Simulation summary

| formula | symmetry | functional | result | measured |
|---|---|---|---|---|
| Se1 Te1 Zn2 | R3m | DFT-HSE06 | calculated minimum direct band gap 1.55 eV | ZnSe0.5Te0.5 (alloy, F-43m): band gap = 2.3 eV |
| Cs2TlSb | Fm-3m | DFT-HSE06 | E_f -0.12 eV atom⁻¹ | - |
| Lu2 Sn1 Te4 | Fd-3m | r²SCAN+rVV10 | calculated band gap 0.97 eV | - |
| Al2CO (aluminium monoxycarbide) | Pna2_1 | DFT-r2SCAN | electron DOS mass 0.29 mₑ; effective electron mass m_n* in the direction of lowest mass 0.28 mₑ; effective electron mass m_n* in the direction of largest mass 0.33 mₑ; energy separation to the next conduction band at the CBM 1.48 eV; hole density-of-states effective mass 2.45 mₑ; minimum eigenvalue of the hole effective-mass tensor 0.76 mₑ | - |
| 6R-TaS2 | R3m | r²SCAN+rVV10 | spin polarization of the current (negative for minority spin) 0.0 %; root mean square Fermi velocity 4.14 10⁵ m/s; minimum plasma frequency over all directions 0.53 eV; resistivity–mean free path product 17.8 10⁻¹⁶ Ω m²; best-axis ρλ product 12.0 10⁻¹⁶ Ω m²; worst-axis ρλ product 691.0 10⁻¹⁶ Ω m² | - |
| Sc2H3 | Pm-3m | DFT-r2SCAN | net magnetization 0.07 μB/atom | - |
| Li1 P2 Sb1 Se6 | R-3 | DFT-r2SCAN | net magnetization 0.00 μB/atom | - |
| K3SbS4 | R3c | DFT-r2SCAN | max. thickness-shear k² 15.0 % | - |